Computed values

orthorhombic B2O3 (Imm2, no. 44), (100) facet by DFT (r2SCAN) -> surface energy 0.48 J/m²; vs measured: B2O3 (phase not stated): mean surface energy = 0.096 J/m² (solid)